DFT results

Q: What does HSE06@PBE give for Hg3SO6 (space group P3121) (+2.4% biaxial strain in the (0001) plane, other dimensions held)?
A: The computed direct band gap is 1.969 eV.

Task: estimate the rSCAN result for WReSeTe₃ (space group P3m1) (remark: doubtful: it includes the strain energy of another functional's geometry).
Answer: formation energy per atom 0.0 eV per atom

Q: What does PBEsol give for Cs2RbI3 (space group I4/mmm)?
A: The K0 is 10 GPa.

Q: What does PBEsol give for Ti₂NbN₃ (space group P3̄m1)?
A: The formation energy per atom is -1.7 eV per atom.

Task: estimate the MACE-MPA-0 (machine-learned potential) result for ordered Hf₀.₂₅Zr₀.₅Ti₀.₂₅Se₂ (space group P4̄2m).
Answer: elastic tensor component C11 128.8 GPa, elastic tensor component C12 56.44 GPa, elastic tensor component C13 57.26 GPa, elastic tensor component C33 124.2 GPa and elastic tensor component C44 -46.57 GPa

Q: What does r2SCAN give for W7Mo (space group C2/m) (+2.4% biaxial strain in the (001) plane)?
A: The lattice parameter a is 5.614 Å, the cell parameter along the b axis is 9.172 Å, the c lattice constant is 5.408 Å, the mass density is 17.57 g/cm3, the average nearest-neighbor distance is 2.703 Å and the min. W–1NN distance is 2.702 Å.

Q: What does MACE-MPA-0 (machine-learned potential) give for cubic ZrN (+3% (001) biaxial strain) (remark: without LO-TO splitting)?
A: The ω_max(Γ) is 420 1/cm.

Task: estimate the r2SCAN result for ordered Ba₀.₅Sr₀.₅NbO₃ (space group P4/mmm).
Answer: volume per atom 13 Å³/atom

Q: What does PW91 give for PbGeSe2 (space group P4/mmm)?
A: The formation energy per atom is -0.3 eV per atom.

Task: estimate the LAK result for ordered ZnS₀.₅Se₀.₅ (space group P6₃mc).
Answer: computed direct band gap 2.577 eV

Task: estimate the PBEsol result for ordered AuBr₀.₅I₀.₅ (space group R3m) (remark: doubtful).
Answer: average nearest-neighbor distance 2.679 Å and lattice parameter a 4.431 Å

Task: estimate the LDA result for NbTaSi2 (space group Pmmm) (remark: without LO-TO splitting).
Answer: ω_max(Γ) 408 1/cm